Task: estimate the LAK on r²SCAN geometries result for an O atom (bonded to 2 Ga and 1 Zn; 3.86 Å from the defect) at interstitial H (charge -1; as H on metal; nearest metals Zn at 1.7 Å, Ga at 1.7 Å, Ga at 2.8 Å, Ga at 3.0 Å and Ga at 3.4 Å) in a-GaZnO (Ga:Zn = 2:1) (remark: such values missed their lab check; a learned potential made the glass; usually not the lowest form at this charge).
Answer: ¹⁷O C_Q 6.26 MHz

Task: estimate the HSE06 on r²SCAN geometries result for an O atom (bonded to 2 In and 1 Ga; 2.68 Å from the defect) at interstitial H (charge +1; as a hydroxyl; nearest metals In at 2.7 Å, In at 2.7 Å, In at 2.9 Å, Zn at 3.1 Å and In at 3.1 Å) in amorphous In-Ga-Zn-O (In:Ga:Zn = 10:1:1) (remark: such values missed their lab check; a learned potential made the glass).
Answer: ¹⁷O C_Q -4.29 MHz

Task: estimate the r²SCAN with semicore states result for an O atom (bonded to 2 In, 1 Ga and 1 Zn at 1.85 to 2.34 Å) in amorphous In-Ga-Zn-O (In:Ga:Zn = 1:4:1) (defect-free, melt-quenched sample 5) (remark: such values missed their lab check; a learned potential made the glass).
Answer: ¹⁷O C_Q 3.61 MHz

Q: What does LAK on r²SCAN geometries give for an O atom (bonded to 3 In and 1 Zn; 3.99 Å from the defect) at an O vacancy holding two H (charge +2; as one H on metal and a hydroxyl; the missing O was bonded to 1 In, 1 Ga and 2 Zn; nearest metals Zn at 2.0 Å, Zn at 2.0 Å, In at 2.2 Å, Ga at 2.4 Å and Zn at 3.4 Å) in amorphous In-Ga-Zn-O (In:Ga:Zn = 1:1:2) (remark: such values missed their lab check; a learned potential made the glass)?
A: The ¹⁷O C_Q is -2.50 MHz.

Task: estimate the DFT (r2SCAN) result for an O atom (bonded to 1 Ga and 3 Zn; 2.85 Å from the defect) at interstitial H (charge -1; as a hydroxyl; nearest metals Zn at 2.3 Å, Zn at 2.3 Å, Ga at 2.4 Å, Zn at 2.4 Å and Zn at 2.6 Å) in a-GaZnO (Ga:Zn = 1:5) (remark: such values missed their lab check; a learned potential made the glass; it may ionize in a larger cell; metals trap two of the electrons, and in HSE06 such forms are almost never as stable as charge +1).
Answer: ¹⁷O C_Q 2.84 MHz and asymmetry η_Q of the quadrupole coupling tensor 0.89

Q: What does HSE06 on r²SCAN geometries give for an O atom (bonded to 2 Ga and 2 Zn; 2.51 Å from the defect) at interstitial H (charge -1; as H on metal; nearest metals Ga at 1.6 Å, Zn at 2.2 Å, Ga at 2.5 Å, Zn at 2.9 Å and Zn at 3.0 Å) in a-GaZnO (Ga:Zn = 1:1) (remark: such values missed their lab check; a learned potential made the glass; usually not the lowest form at this charge)?
A: The ¹⁷O C_Q is -2.62 MHz.

Q: What does LAK on r²SCAN geometries give for an O atom (bonded to 3 Ga at 1.86 to 1.93 Å) in amorphous Ga-Zn oxide (Ga:Zn = 5:1) (defect-free, quenched sample 6) (remark: such values missed their lab check; a learned potential made the glass)?
A: The ¹⁷O C_Q is 5.88 MHz.

Q: What does LAK on r²SCAN geometries give for an O atom (bonded to 1 In, 1 Ga and 2 Zn at 1.94 to 2.19 Å) in amorphous In-Ga-Zn-O (In:Ga:Zn = 1:3:2) (defect-free, melt-quenched sample 6) (remark: such values missed their lab check; a learned potential made the glass)?
A: The ¹⁷O C_Q is 1.66 MHz.

Q: What does LAK on r²SCAN geometries give for an O atom (bonded to 4 In at 2.09 to 2.31 Å) in non-crystalline In₂O₃ (defect-free, melt-quenched sample 7) (remark: such values missed their lab check; a learned potential made the glass)?
A: The ¹⁷O C_Q is 2.94 MHz.

Q: What does DFT (r2SCAN) give for an O atom (bonded to 2 In and 2 Ga; 3.66 Å from the defect) at an O vacancy holding one H (charge +1; as H on metal; the missing O was bonded to 1 In, 1 Ga and 1 Zn; nearest metals Ga at 1.8 Å, In at 2.1 Å, Zn at 2.3 Å, Ga at 3.1 Å and In at 3.7 Å) in amorphous In-Ga-Zn-O (In:Ga:Zn = 3:2:1) (remark: such values missed their lab check; a learned potential made the glass)?
A: The ¹⁷O C_Q is 2.82 MHz and the asymmetry η_Q of the quadrupole coupling tensor is 0.42.

Q: What does LAK on r²SCAN geometries give for an O atom (bonded to 3 In, 1 Ga and 1 Zn; 3.43 Å from the defect) at an O vacancy holding one H (charge -1; as H on metal; the missing O was bonded to 4 In; nearest metals In at 2.1 Å, In at 2.1 Å, In at 2.5 Å, In at 2.6 Å and In at 2.8 Å) in amorphous In-Ga-Zn oxide (In:Ga:Zn = 3:1:1) (remark: such values missed their lab check; a learned potential made the glass; it may ionize in a larger cell; metals trap two of the electrons, and in HSE06 such forms are almost never as stable as charge +1)?
A: The ¹⁷O C_Q is 1.57 MHz.

Task: estimate the HSE06 on r²SCAN geometries result for an O atom (bonded to 1 In and 2 Ga; 3.28 Å from the defect) at an O vacancy with one H 2.3 Å away (charge +1; as H on metal; the missing O was bonded to 1 In, 1 Ga and 1 Zn; the metals nearest to the vacant site are In at 2.1 Å, Zn at 2.4 Å, Ga at 3.3 Å, In at 3.5 Å and Zn at 3.7 Å) in a-InGaZnO₄ at a low density of 5.24 g/cm³ (remark: such values missed their lab check; a learned potential made the glass; includes a lasting rearrangement of the glass).
Answer: ¹⁷O C_Q 6.30 MHz

Q: What does DFT (r2SCAN) give for an O atom (bonded to 3 In; 3.43 Å from the defect) at interstitial H (charge +1; as a hydroxyl; nearest metals In at 2.7 Å, In at 2.7 Å, In at 2.8 Å, In at 2.9 Å and In at 3.0 Å) in a-InGaO (In:Ga = 3:1) (remark: such values missed their lab check; a learned potential made the glass; includes a lasting rearrangement of the glass)?
A: The ¹⁷O C_Q is 5.95 MHz and the asymmetry η_Q of the quadrupole coupling tensor is 0.24.

Q: What does LAK on r²SCAN geometries give for an O atom (bonded to 3 Ga; 2.55 Å from the defect) at an O vacancy holding one H (charge +1; as H on metal; the missing O was bonded to 3 Ga; nearest metals Ga at 2.0 Å, Ga at 2.1 Å, Ga at 2.2 Å, In at 3.5 Å and In at 3.7 Å) in a-InGaO (In:Ga = 1:5) (remark: such values missed their lab check; a learned potential made the glass)?
A: The ¹⁷O C_Q is 4.38 MHz.

Q: What does DFT (r2SCAN) give for an O atom (bonded to 2 In, 1 Ga and 1 Zn; to 2 In and 1 Ga without the defect; 3.25 Å from the defect) at interstitial H (charge +1; as a hydroxyl; nearest metals Ga at 2.5 Å, Zn at 2.5 Å, Zn at 2.6 Å, In at 2.8 Å and Ga at 3.0 Å) in amorphous In-Ga-Zn-O (In:Ga:Zn = 1:2:1) (remark: such values missed their lab check; a learned potential made the glass)?
A: The ¹⁷O C_Q is 2.42 MHz and the asymmetry η_Q of the quadrupole coupling tensor is 0.87.

Q: What does DFT (r2SCAN) give for an O atom (bonded to 2 In, 1 Ga and 1 Zn; 3.13 Å from the defect) at interstitial H (charge +1; as a hydroxyl; nearest metals Ga at 2.4 Å, Ga at 2.5 Å, Ga at 3.2 Å, Ga at 3.2 Å and In at 3.5 Å) in amorphous In-Ga-Zn-O (In:Ga:Zn = 2:3:1) (remark: such values missed their lab check; a learned potential made the glass; includes a lasting rearrangement of the glass)?
A: The ¹⁷O C_Q is -3.16 MHz and the asymmetry η_Q of the quadrupole coupling tensor is 0.33.

Q: What does HSE06 on r²SCAN geometries give for an O atom (bonded to 1 In and 2 Ga; 1.80 Å from the defect) at interstitial H (charge +1; as a hydroxyl; nearest metals Ga at 2.4 Å, Ga at 2.5 Å, In at 2.5 Å, Ga at 2.6 Å and In at 2.8 Å) in amorphous In-Ga oxide (In:Ga = 1:2) (remark: such values missed their lab check; a learned potential made the glass; the sign means little, as η is near 1)?
A: The ¹⁷O C_Q is 3.97 MHz.

Task: estimate the LAK on r²SCAN geometries result for an O atom (bonded to 3 Ga; 1.69 Å from the defect) at interstitial H (charge -1; as a hydroxyl; nearest metals Ga at 2.4 Å, Ga at 2.5 Å, Ga at 2.7 Å, Ga at 2.7 Å and Ga at 2.8 Å) in non-crystalline Ga₂O₃ (remark: such values missed their lab check; a learned potential made the glass; metals trap two of the electrons).
Answer: ¹⁷O C_Q 3.68 MHz

Q: What does DFT (r2SCAN) give for an O atom (bonded to 1 In and 3 Zn; 3.43 Å from the defect) at an O vacancy holding one H (charge +1; as H on metal; the missing O was bonded to 3 In and 1 Zn; nearest metals In at 2.1 Å, Zn at 2.4 Å, In at 2.6 Å, In at 2.7 Å and In at 3.0 Å) in a-InZnO (In:Zn = 2:1) (remark: such values missed their lab check; a learned potential made the glass; includes a lasting rearrangement of the glass)?
A: The ¹⁷O C_Q is 1.94 MHz and the asymmetry η_Q of the quadrupole coupling tensor is 0.62.

Q: What does DFT (r2SCAN) give for an O atom (bonded to 3 In; 3.87 Å from the defect) at interstitial H (charge -1; as H on metal; nearest metals In at 1.8 Å, Zn at 1.9 Å, Ga at 2.7 Å, Zn at 2.8 Å and In at 3.6 Å) in amorphous In-Ga-Zn-O (In:Ga:Zn = 2:1:2) (remark: such values missed their lab check; a learned potential made the glass; usually not the lowest form at this charge; includes a lasting rearrangement of the glass)?
A: The ¹⁷O C_Q is 4.41 MHz and the asymmetry η_Q of the quadrupole coupling tensor is 0.56.

Q: What does r²SCAN with semicore states give for an O atom (bonded to 4 Zn at 1.95 to 2.06 Å) in a-InZnO (In:Zn = 1:5) (defect-free, melt-quenched sample 5) (remark: such values missed their lab check; a learned potential made the glass)?
A: The ¹⁷O C_Q is -2.89 MHz.

Task: estimate the LAK on r²SCAN geometries result for an O atom (bonded to 2 In and 1 Ga; to 3 In and 1 Ga without the defect; 2.89 Å from the defect) at an O vacancy (charge +2; the missing O was bonded to 2 In and 1 Ga; nearest metals In at 2.0 Å, In at 2.1 Å, Ga at 2.4 Å, In at 2.9 Å and Ga at 3.4 Å) in a-InGaO (In:Ga = 2:1) (remark: such values missed their lab check; a learned potential made the glass; includes a lasting rearrangement of the glass).
Answer: ¹⁷O C_Q 4.04 MHz

Task: estimate the DFT (r2SCAN) result for an O atom (bonded to 2 In and 2 Zn; 2.94 Å from the defect) at interstitial H (charge -1; as a hydroxyl; nearest metals Zn at 2.5 Å, Zn at 2.5 Å, In at 2.7 Å, In at 2.9 Å and Zn at 3.0 Å) in a-InZnO (In:Zn = 1:2) (remark: such values missed their lab check; a learned potential made the glass; it may ionize in a larger cell; metals trap two of the electrons, and in HSE06 such forms are almost never as stable as charge +1; includes a lasting rearrangement of the glass).
Answer: ¹⁷O C_Q -3.35 MHz and asymmetry η_Q of the quadrupole coupling tensor 0.56

Task: estimate the LAK on r²SCAN geometries result for an O atom (bonded to 1 Ga and 2 Zn; 3.85 Å from the defect) at an O vacancy holding one H (charge -1; as H on metal; the missing O was bonded to 1 Ga and 3 Zn; nearest metals Zn at 1.8 Å, Zn at 1.9 Å, Ga at 2.3 Å, Zn at 2.4 Å and Zn at 3.3 Å) in a-GaZnO (Ga:Zn = 1:2) (remark: such values missed their lab check; a learned potential made the glass; metals trap two of the electrons, and in HSE06 such forms are almost never as stable as charge +1; includes a lasting rearrangement of the glass).
Answer: ¹⁷O C_Q 4.09 MHz

Task: estimate the HSE06 on r²SCAN geometries result for an O atom (bonded to 1 In and 3 Zn; 3.09 Å from the defect) at an O vacancy (charge 0; the missing O was bonded to 4 Zn; nearest metals Zn at 1.6 Å, Zn at 1.8 Å, Zn at 1.9 Å, Zn at 2.1 Å and Zn at 3.5 Å) in amorphous In-Zn oxide (In:Zn = 1:3) (remark: such values missed their lab check; a learned potential made the glass).
Answer: ¹⁷O C_Q 2.32 MHz

Task: estimate the LAK on r²SCAN geometries result for an O atom (bonded to 2 In and 1 Ga; to 3 In and 1 Ga without the defect; 2.94 Å from the defect) at interstitial H (charge -1; as a hydroxyl; nearest metals Ga at 2.3 Å, Ga at 2.6 Å, In at 2.6 Å, Ga at 2.7 Å and In at 2.7 Å) in amorphous In-Ga oxide (In:Ga = 1:1) (remark: such values missed their lab check; a learned potential made the glass; metals trap two of the electrons, and in HSE06 such forms are almost never as stable as charge +1; includes a lasting rearrangement of the glass).
Answer: ¹⁷O C_Q 3.62 MHz

Q: What does HSE06 on r²SCAN geometries give for an O atom (bonded to 1 In, 1 Ga and 2 Zn; 3.82 Å from the defect) at an O vacancy holding one H (charge +1; as H on metal; the missing O was bonded to 2 Ga and 2 Zn; nearest metals Ga at 1.8 Å, Ga at 1.9 Å, Zn at 2.5 Å, Zn at 2.7 Å and Zn at 3.3 Å) in amorphous In-Ga-Zn-O (In:Ga:Zn = 1:1:4) (remark: such values missed their lab check; a learned potential made the glass; includes a lasting rearrangement of the glass)?
A: The ¹⁷O C_Q is -3.76 MHz.

Q: What does HSE06 on r²SCAN geometries give for an O atom (bonded to 1 In, 1 Ga and 2 Zn; 3.54 Å from the defect) at an O vacancy (charge 0; the missing O was bonded to 3 In and 1 Ga; nearest metals In at 1.5 Å, Ga at 1.8 Å, In at 2.3 Å, In at 2.4 Å and Zn at 3.0 Å) in amorphous In-Ga-Zn oxide (In:Ga:Zn = 3:1:2) (remark: such values missed their lab check; a learned potential made the glass; it may ionize in a larger cell)?
A: The ¹⁷O C_Q is -2.19 MHz.

Task: estimate the HSE06 on r²SCAN geometries result for an O atom (bonded to 3 Ga; to 3 Ga and 1 Zn without the defect; 2.27 Å from the defect) at an O vacancy (charge +2; the missing O was bonded to 1 Ga and 3 Zn; nearest metals Zn at 2.2 Å, Ga at 2.3 Å, Zn at 2.5 Å, Zn at 2.6 Å and Ga at 3.1 Å) in amorphous In-Ga-Zn-O (In:Ga:Zn = 1:3:6) (remark: such values missed their lab check; a learned potential made the glass; includes a lasting rearrangement of the glass).
Answer: ¹⁷O C_Q 5.93 MHz

Task: estimate the DFT (r2SCAN) result for an O atom (bonded to 2 In and 2 Zn; 3.84 Å from the defect) at interstitial H (charge +1; as a hydroxyl; nearest metals In at 2.6 Å, Zn at 2.6 Å, In at 2.6 Å, In at 2.7 Å and In at 3.2 Å) in amorphous In-Zn oxide (In:Zn = 1:1) (remark: such values missed their lab check; a learned potential made the glass).
Answer: ¹⁷O C_Q 2.12 MHz and asymmetry η_Q of the quadrupole coupling tensor 0.58

Q: What does r²SCAN with semicore states give for an O atom (bonded to 2 In and 2 Zn at 1.92 to 2.52 Å) in amorphous In-Ga-Zn-O (In:Ga:Zn = 5:1:6) (defect-free, melt-quenched sample 7) (remark: such values missed their lab check; a learned potential made the glass)?
A: The ¹⁷O C_Q is 3.58 MHz.

Q: What does HSE06 on r²SCAN geometries give for an O atom (bonded to 1 In, 1 Ga and 2 Zn; 3.03 Å from the defect) at an O vacancy with one H 2.2 Å away (charge -1; as H on metal; the missing O was bonded to 1 Ga and 2 Zn; the metals nearest to the vacant site are In at 1.6 Å, In at 1.8 Å, Ga at 2.5 Å, Zn at 2.6 Å and Zn at 3.2 Å) in amorphous In-Ga-Zn oxide (In:Ga:Zn = 2:1:3) (remark: such values missed their lab check; a learned potential made the glass; the structure isn't a minimum in HSE06; metals trap two of the electrons, and in HSE06 such forms are almost never as stable as charge +1; includes a lasting rearrangement of the glass)?
A: The ¹⁷O C_Q is 2.75 MHz.